| Crystal | Space group | Case | Theory | Remark | Calculated electronic band gap [eV] | expt. |
|---|---|---|---|---|---|---|
| LaTe2 | P2_1/c | - | HSE | doubtful: so small a gap may close between the k-points | 0.06 | - |
| 2H-YCuO2 | P63/mmc | - | LDA | - | 2.66 | YCuO2 (phase not stated): optical gap 3.5 eV |
| ordered Cd0.5Zn0.5In2O4 | R3m | - | M08-SO | - | 4.78 | - |
| ordered In0.4Al0.6P | I-4m2 | in the In2Al3As5 lattice | GGA-PBEsol | - | 1.17 | - |
| Na2PtSe2 | Cmc2_1 | under uniaxial strain of +2.4% in the [010] direction | GW (G0W0@r²SCAN) | - | 2.10 | - |
| AgInGa4S4Se4 | P-42m | +1.5% [110]/[001] shear strain | HSE | - | 1.32 | - |
| Mg2CoCu3 | R-3m | - | HSE | - | 0.00 | - |
| Cu3TaS3Se | R3m | on the lattice of Cu3VS3Se | GW (G0W0@r²SCAN) | - | 2.63 | - |
| NbWMoSi6 | Fmm2 | - | LDA | - | 0.00 | - |
| Fr2MgH4 | I4/mmm | - | DD-r²SCANH | - | 4.87 | - |
| ThOHCl | R-3m | - | r²SCAN+D4 | - | 4.17 | - |
| ordered Ba0.5Sr0.5O2 | Cmmm | (100)-plane biaxial strain: -0.5% | r²SCAN+D4 | - | 3.05 | - |